DFT results

Au1 Ge4 Rb3 (Pmmn), substitutional In impurity at the Ge site (In_Ge), 4e site at (0.25, 0.64, 0.17), most favorable growth conditions for the defect by r²SCAN with HSE06 band edges -> energy of defect formation with the Fermi level at the gap centre 0.57 eV
Ba1 Se3 Ta1 (P6_3/mmc) by r²SCAN+rVV10 -> NN Ta–Se separation 2.61 Å, NN Ba–Se separation 3.54 Å
B1 N1, migration of the C_N–v_N pair, zinc-blende, q = 0 by RPA+ on r²SCAN's orbitals (remark: this method missed its lab check) -> energy barrier for migration in three dimensions 7.33 eV
cubic Y2O3 (Ia-3), substitutional Al impurity at the Y site (Al_Y) by HSE06 hybrid DFT -> (+2/+1) thermodynamic transition level above the valence band edge 0.62 eV, (+2/+1) thermodynamic transition level below the conduction band edge 5.04 eV, (+1/0) thermodynamic transition level above the valence band edge 0.87 eV, (+1/0) thermodynamic transition level below the conduction band edge 4.79 eV, (0/-1) thermodynamic transition level above the valence band edge 5.31 eV, (0/-1) thermodynamic transition level below the conduction band edge 0.35 eV
Au2O(SeO3)2 (Pba2), F on O's site, site 2a at 0 0 0.69 by r²SCAN+rVV10 with HSE06 band edges (remark: further charges may be stable) -> (+1/0) thermodynamic transition level above the valence band edge 1.64 eV, (+1/0) thermodynamic transition level below the conduction band edge 1.36 eV, (0/-1) thermodynamic transition level above the valence band edge 2.38 eV, (0/-1) thermodynamic transition level below the conduction band edge 0.62 eV
O1 Zn1, migration of the F_O–v_O pair, wurtzite, q = +1 by r2SCAN meta-GGA (remark: this method missed its lab check) -> activation energy for migration in the (0 0 1) plane 2.32 eV
O3 Sc1 Y1 (P6_3cm), substitutional Zr impurity at the Sc site (Zr_Sc) by r²SCAN with HSE06 band edges -> (+1/0) thermodynamic transition level above the valence band edge 4.04 eV, (+1/0) thermodynamic transition level below the conduction band edge 0.83 eV, (0/-1) thermodynamic transition level above the valence band edge 4.55 eV, (0/-1) thermodynamic transition level below the conduction band edge 0.33 eV
half-Heusler YPdSb(111) slab, Y termination above Pd, from the bulk band edges by HSE06 hybrid DFT -> EA 2.77 eV